DFT results

With BLYP, we obtain for the WC-type NbN(11-20) surface (8.8 Å thick layer) (remark: doubtful: it includes the strain energy of another functional's geometry) a surface energy γ of 2.4 J m⁻².